DFT results

| Formula | Functional | Interfacial work of separation [J m⁻²] | Minimum atom–atom distance between film and substrate [Å] | Contact potential difference Φ(TiH2) − Φ(TaMoN) [eV] |
|---|---|---|---|---|
| I4/mmm TiH2(112) on P4/nmm TaMoN(001) | r²SCAN+rVV10 | 2.50 | 2.02 | 0.63 |